First-principles data

ScPd3(100) covered by Al(100), fit 2 by r2SCAN+rVV10 => interface separation energy 5.06 J m⁻², minimum interfacial distance 2.56 Å, contact potential difference V_CPD -0.558 eV
Sr3Al2Sn2 in Immm by r²SCAN => bulk modulus B_0 39 GPa
Sn(101) contact to BAs(111)B by r2SCAN+rVV10 with HSE06 band edges (remark: this method failed a lab check: a barrier's change between two metals on one substrate) => n-type Schottky barrier 1.46 eV, p-type Schottky barrier 0.295 eV
Cs2GeF6(111) covered by V(110) by r2SCAN+rVV10 => minimum interfacial distance 2.18 Å, interface dipole 3.62 eV